First-principles data

the reaction of adsorbed cyclo[C(C(CH2)2)CH(O)CHC(CH2)CHCH] with adsorbed O to adsorbed cyclo[C(C(CH2)2)CH(O)CHC(CH)CHCH] and OH on Ru(0001) was studied in optB88-vdW//rev-vdW-DF2 (remark: not checked against measurements), where its reaction energy (each species adsorbed separately) equals 1.25 eV.

An In atom (bonded to 6 O; 3.91 Å from the defect) at an O vacancy holding two H (charge 0; as two H on metals; the missing O was bonded to 4 In; nearest metals In at 2.1 Å, In at 2.2 Å, In at 2.2 Å, In at 2.3 Å and Zn at 3.5 Å) in amorphous ternary oxide containing indium and zinc in a mole ratio of 1 to 1 was studied in r2SCAN (remark: not checked against measurements; a learned potential made the glass; with the core hole its sign may differ), where its initial-state In 1s binding-energy shift (relative to its element's mean in the defect-free film) equals 0.36 eV and its initial-state In 1s binding-energy shift (relative to the same atom without the defect) equals 0.06 eV.

Within r2SCAN+rVV10, the reaction Hf* + 4 F* + 2 CH4(g) → HfF2(CH3)2(g) + 2 HF(g) at the added Hf atom (originally bonded to 6 F) on HfF4(100) with one added HfF4 unit (1.52 nm² cell) (remark: this method missed its lab check on which materials etch) is found to have an overall reaction energy per atom removed of 6.82 eV.

Within RPBE on r2SCAN geometries, Mg substituting for Rh at the unstable stacking fault for 1/6[11-2] slip on (111) in cubic metallic rhodium (space group Fm-3m, #225) (remark: not checked against measurements) is found to have a segregation energy (on the site nearest the fault plane, negative if bound) of -0.118 eV.

Within transition-state theory on optB88-vdW//r2SCAN+rVV10, bis(cyclopentadienyl)dihydridomolybdenum adsorbed on clean (100) surface of TiN (1.16 nm² cell) (remark: not checked against measurements; crowded by its periodic images; the adsorbed molecule has a nearly broken bond) is found to have a Arrhenius activation energy of molecular desorption (250 °C) of 2.02 eV, a log10 of the rate constant of molecular desorption in s⁻¹ (150 °C) of -6.2, a log10 of the rate constant of molecular desorption in s⁻¹ (250 °C) of -1.5, a log10 of the rate constant of molecular desorption in s⁻¹ (350 °C) of 1.6 and a log10 of the rate constant of molecular desorption in s⁻¹ (450 °C) of 3.8.

Within r2SCAN+rVV10 on rev-vdW-DF2 geometries, an ordered monolayer of the carboxylic acid C12H24O2 (R-COOH → RCOO* + ½ H2, R = undecyl) on (110) face of bare tungsten (3.54 molecules per nm², 1 per cell) (remark: this kind of calculation missed its lab check; such changes were mostly too negative; a carboxylate has bent over, and binds through its carbon too) is found to have a change in work function on coating of -1.18 eV.

Within r2SCAN+rVV10, the reaction HfCp(OMe)3 → Hf(C5H5)(OMe)2* + OMe* (HfCp(OMe)3 = (cyclopentadienyl)trimethoxohafnium) on native oxide of Co metal (wurtzite CoO(0001) model, 5.7 bridging OH groups per nm²) (1.40 nm² cell) (remark: this method missed its lab check on barriers; includes a rearrangement of the surface; other bonds change too; the saddle may be that of another motion) is found to have an activation barrier (from the adsorbed state) of 0.50 eV.

Within ωB97X-D3(BJ), the gas-phase oxidative addition RhCp + SiH2Cl2 → Rh(SiH2Cl)CpCl is found to have a Hirshfeld charge on the Rh in the first reactant of 0.23 e, a Si-Cl distance (reacting bond in the second reactant) of 2.04 Å, a Si-Cl Mayer bond order (reacting bond in the second reactant) of 1.18 and a Hirshfeld charge on the Si in the second reactant of 0.35 e.

Within DD-PBE0 on HSE06 geometries, C on Al's site next to a vacancy of Al in α-Al2O3 (space group R-3c) (charge +2, spin 2, about C1 symmetry, nucleus: O with 4 Al at 1.86 to 2.06 Å, 2.41 Å from the atom with the most spin) (remark: the ground state is unsure) is found to have an isotropic ¹⁷O hyperfine coupling a of -7.12 MHz, an axial ¹⁷O hyperfine coupling b (A∥ = a + 2b) of -6.42 MHz, a quadrupole coupling eQVzz/h of ¹⁷O of -0.94 MHz and a net spin on the atom (in its Voronoi cell) of 0.146 electrons.

An N atom (in a molecule with no bond to the surface; bonded to 2 C and Si; accepting an H bond from O) of intact adsorbed SiMe3(NMe2) on amorphous InGaZnO4 with a surface OH density of 6.9 nm⁻² (coverage 0.86 per nm²) was studied in r2SCAN ΔSCF on r2SCAN+rVV10 geometries (remark: not checked against measurements; one small patch, and a learned potential made the glass; the surface is metastable, as it has a lower form), where its core-level N 1s binding-energy shift (relative to N bonded to 2 C and Si in gaseous SiMe3(NMe2)) equals -0.10 eV, its initial-state part of the N 1s shift (relative to N bonded to 2 C and Si in gaseous SiMe3(NMe2)) equals 0.96 eV and its final-state (screening) part of the N 1s shift (relative to N bonded to 2 C and Si in gaseous SiMe3(NMe2)) equals -1.06 eV.

Ga0.75Sc0.25N, layered hexagonal, buckling suppressed by constraint, Y dopant on 2.08% of cation sites (stress-free, one quasi-random Ga35Sc12YN48 cell) was studied in r2SCAN+rVV10 (remark: not checked against measurements), where its lattice constant a equals 3.430 Å and its lattice constant c equals 4.574 Å.

Within transition-state theory on rev-vdW-DF2//r2SCAN+rVV10 (no better than guessing on published processes), the initial uptake of Mo(CO)6 after the inhibitor butyl(dimethylamino)dimethylsilane (100 Pa; a full layer wherever it stays) on clean W(110) vs. a-Si3N4, σ(NH2) = 4.3 nm⁻², σ(NH) = 4.3 nm⁻² (precursor at 10 Pa) (remark: this method missed its lab check on sticking probabilities; first steps on ideal surfaces, not a film's selectivity; one patch of a glass that a learned potential made; the slab has a lower form; this approach missed its lab check on selectivity; uptake on W(110) is rough) is found to have a log10 of the uptake rate on W(110) over that on Si3N4 (150 °C) of -10.0, a log10 of the uptake rate on W(110) over that on Si3N4 (250 °C) of -8.5 and a log10 of the uptake rate on W(110) over that on Si3N4 (350 °C) of -7.4.

An O atom (bonded to 2 In and 1 Ga; 2.96 Å from the defect) at interstitial H (charge -1; as a hydroxyl; nearest metals In at 2.6 Å, Ga at 2.6 Å, In at 2.8 Å, In at 2.8 Å and In at 3.1 Å) in amorphous ternary oxide containing indium and gallium in a mole ratio of 3 to 1 was studied in r2SCAN (remark: not checked against measurements; a learned potential made the glass; it may ionize in a larger cell; metals trap two of the electrons, and in HSE06 such forms are almost never as stable as charge +1; includes a lasting rearrangement of the glass; without the cell's charged background, about 0.2 eV higher per unit of positive charge; with the core hole its sign may differ), where its initial-state O 1s binding-energy shift (relative to its element's mean in the defect-free film) equals -0.12 eV and its initial-state O 1s binding-energy shift (relative to the same atom without the defect) equals 0.77 eV.

Within r2SCAN, 3C-SiC:As (F-43m, 0.926% of Si sites, [As] = 4.5×10²⁰ cm⁻³) (periodic array of neutral dopants, at the undoped r2SCAN lattice, no spin-orbit coupling) (remark: the same calculation in HSE06 missed its lab check) is found to have a calculated change in the band gap (undoped host with as many electrons in jellium) of -0.004 eV, an optical effective mass (undoped host with as many electrons in jellium) of 0.326 m_e and a unscreened plasma energy (undoped host with as many electrons in jellium) of 1.38 eV.

Within r2SCAN with HSE06 band edges + a hydrogenic model with r2SCAN's band mass, a Hf-on-Ga substitution (HfGa) in corundum-type gallia (in the growth that favours it most, with chemical potentials relative to the elements of -4.74 eV for Hf and -0.17 eV for Ga) (remark: not checked against measurements) is found to have a formation energy with Fermi level at valence band top (charge 0) of 2.05 eV.

Within r2SCAN+rVV10, wurtzite AlN co-doped with Ga (4.17% of cation sites) and Y (4.17% of cation sites) (stress-free, one quasi-random Al44Ga2Y2N48 cell) is found to have a mean Born effective charge of Al (perpendicular to c) of 2.55 e, a mean Born effective charge of Al (along c) of 2.70 e, a mean Born effective charge of Ga (perpendicular to c) of 2.57 e, a mean Born effective charge of Ga (along c) of 2.62 e, a mean Born effective charge of Y (perpendicular to c) of 3.16 e and a mean Born effective charge of Y (along c) of 3.33 e.